WMnB (space group #127) by PBEsol+DMFT => highest long-lived on-site d-electron moment in the paramagnetic (PM) phase 0.649 μB, max. d-shell μ_inst 2.047 μB, effective mass enhancement 1.546
NbHf3O8 (space group #65), under uniaxial strain of +1% in the [001] direction by PBEsol+DMFT => highest long-lived on-site d-electron moment in the paramagnetic (PM) phase 0.935 μB, max. d-shell μ_inst 1.479 μB